{"formula": "a-Si3N4 with 4.3 NH2/nm² and 4.3 NH/nm²", "case": "Hf(NO3)4 adsorbed on a full inhibitor layer of acetylacetone (enol) (bound by Hacac + NH2* → C5H7O2* + NH3; 3.4 per nm²), less one molecule per cell,, 1.16 nm² slab cell, gas phase at 10 Pa", "xc": "transition-state theory on HSE06-D3(BJ)//r²SCAN+rVV10", "remark": "not checked against measurements; one patch of a glass that a learned potential made; the slab has a lower form; with estimated vibrations", "log10 of the equilibrium site occupancy (fraction of sites) by the intact molecule at 250 °C, neglecting reactions": -3.2}